DFT results

PBEsol, with HSE06's band energies gives SrZnO<sub>2</sub> [Pnma] an ambipolar mobility of 7.9 cm²/(V s).

PBEsol, with HSE06's band energies predicts that PbCl2-type BaBrCl has an ambipolar mobility of 6.1 cm²/(V s).